According to PBEsol, tetragonal (P42/nmc) HfO2 with Sc on 6.25% of the cation sites and compensating vacancies on 1.56% of the O sites (clamped to the polar phase's (001) plane at 0% biaxial strain, in its own lowest orientation, one quasi-random Hf30Sc2O63 cell) (remark: the same calculation in r2SCAN+rVV10 missed its lab check; the tetragonal cell is distorted, and is tetragonal only on average) has an energy relative to the polar Pca21 film of 50.5 meV per formula unit.
At the r2SCAN level, an In atom (bonded to 6 O; 3.05 Å from the defect) at interstitial H (charge +1; as a hydroxyl; nearest metals In at 2.5 Å, In at 2.7 Å, In at 2.9 Å, In at 3.0 Å and In at 3.1 Å) in amorphous In-Ga oxide (In:Ga = 3:1) (remark: such values missed their lab check, which had only other elements; a learned potential made the glass; the sign means little, as η is near 1) shows a quadrupole coupling C_Q of ¹¹⁵In of -187 MHz and a field-gradient asymmetry η of 0.97.
At the PBEsol on HSE06 geometries level, the P<sub>Ge</sub>–Al<sub>Ge</sub> center in α-quartz GeO<sub>2</sub> (charge +1, spin 1/2, about C1 symmetry, nucleus: Al with 4 O at 1.69 to 1.85 Å, part of the defect, 1.85 Å from the atom with the most spin) (remark: HSE06, which gave the structure, may spread the hole too far; the sign means little, as η is near 1) shows a quadrupole coupling eQVzz/h of ²⁷Al of -11.5 MHz.
At the PBE0-D3(BJ)/SMD//B3LYP-D4 level, the aqueous cleavage of the Si-Si bond of Si(OH)3-SiH2PH2 (a cluster model of phosphorus-doped silicon) by HF (3 further explicit waters, etchant at 1 mol/L, associative path) (remark: this method missed its lab check) shows a Gibbs energy of the product complex relative to the separated reactants (25 °C) of -91.4 kJ/mol.